DFT results

3C-GaP, P-site vacancy paired with the H interstitial (V(P)–Hᵢ), defect charge +2, point group C3v by RPBE at r²SCAN's lattice => length of the H–Ga bond at the defect center in a supercell of 64 lattice sites with single-k-point sampling 1.651 Å